L12 Pt3Ag (Pm-3m) (-0.5% uniaxial strain along [110]) was studied in r2SCAN meta-GGA, where its Fermi-surface average of vF equals 4.351 10⁵ m/s, its total energy per atom referenced to zero strain equals 0.225 meV per atom and its stress along the uniaxial loading direction (positive for tension) equals -0.927 GPa.

Within GGA-PBEsol, Eu2PBr (R-3m, #166) (+1% uniaxial strain parallel to [11-20]) is found to have a Fermi-surface average of vF of 0.474 10⁵ m/s, a spin polarisation in the vicinity of the Fermi level of 95.37 %, a max. atomic spin moment ms of 6.563 Bohr magnetons, a total energy per atom referenced to zero strain of 0.439 meV per atom and a stress along the uniaxial loading direction (positive for tension) of 0.612 GPa.

Within GGA-PBEsol, PdTe (P63mc) (remark: doubtful) is found to have a Fermi-surface average of vF of 5.453 10⁵ m/s.

Within TPSS, VPd3 (Pm-3m) (+1.5% uniaxial strain along [001]) (remark: doubtful) is found to have a Fermi-surface average of vF of 2.215 10⁵ m/s.

scandium bismuthide (Pm-3m, #221) was studied in GGA-PBEsol (remark: doubtful), where its Fermi-surface average of vF equals 3.026 10⁵ m/s.

TaMo (Fd-3m) (on the lattice of WMo) was studied in r2SCAN meta-GGA (remark: doubtful), where its Fermi-surface average of vF equals 7.397 10⁵ m/s.

Within GGA-PBEsol, trinickel aluminide (Cmmm, #65) (remark: doubtful) is found to have a Fermi-surface average of vF of 2.265 10⁵ m/s.

Within SCAN, HfZr2In (P4/mmm, #123) (remark: doubtful) is found to have a Fermi-surface average of vF of 3.186 10⁵ m/s.